| crystal | symmetry | case | functional | remark | result |
|---|---|---|---|---|---|
| gas-phase dissociative electron attachment e⁻ + AlMe3(py) → AlMe2(py) + CH3⁻ | - | py: pyridine | r2SCAN-D4//ωB97X-D3(BJ) | not checked against measurements | thermochemical onset at 0 K 2.95 eV |
| non-crystalline In-Zn oxide of metal composition In:Zn = 5:1 | - | O atom (bonded to 4 In at 2.08 to 2.43 Å), defect-free, melt-quenched sample 2 | r2SCAN with semicore states | such values missed their lab check; a learned potential made the glass | ¹⁷O quadrupolar coupling constant C_Q 2.24 MHz |
| individual Ti adatom on monolayer graphene | - | - | r2SCAN+rVV10 | - | distance to the closest C atom at the transition state for the easiest surface hop 2.24 angstrom; saddle-point height over the outermost atom of the clean surface, lowest-energy hopping path 2.09 angstrom; Bader charge at the transition state for the most favourable hop 0.68 e; adatom local spin magnetic moment, magnitude, by Hirshfeld analysis at the saddle of the minimum-barrier hop 2.88 μB |
| wurtzite GaN containing 16.7 at.% lanthanum relative to total cations | - | stress-free, Ga40La8N48 SQS supercell, one configuration | r2SCAN+rVV10 | - | volume per cation 25.34 Å^3; c-to-a ratio 1.609; ⟨u⟩ 0.3801 |
| H on the O site of o-Hf0.5Zr0.5O2 sandwiched between TiN(111) electrodes having 5.6 more O per nm² | - | distance to the outermost electrode plane 1.9 Å, interface 1, neighbours: 2 Hf, 3 Ti, sheet density 6.3×10¹³ cm⁻² | PBEsol | one site in one model | Bader charge transfer from defect to electrode, in electrons gained by the electrode 0.21; atoms-in-molecules (AIM) net charge on the hydrogen atom -0.63 e |
| amorphous InGaZnO4 with an OH coverage of 6.9 nm⁻² | - | etch step HF(g) → F (on 1 In) + H (on 1 O) (HF splitting its H-F bond, starting over In and O), 1.16 nm² slab cell | ωB97M-V//r2SCAN+rVV10 | not checked against measurements; one patch of a glass that a learned potential made; the surface is metastable, as it has a lower form | E_ads of the reactant prior to reaction (more negative = stronger binding) -0.56 eV; reaction energy relative to the separated reactants -0.72 eV |
| diamond cubic Si | Fd-3m | interstitial Au, net spin 1 μB at charge 0 and 0 μB at charge -1, in a metastable form at charge 0 | DD-r2SCAN | one charge is never the lowest (negative U) | (0/−) thermodynamic transition level above the valence band edge 0.71 eV; (0/−) thermodynamic transition level below the conduction band edge 0.44 eV |
| MgO | Fm-3m | C on Mg's site, charge -2, 2 unpaired electrons, C relaxed off the site, like an interstitial beside a vacancy | r2SCAN | - | off-centre shift of carbon relative to the lattice site 1.50 angstrom |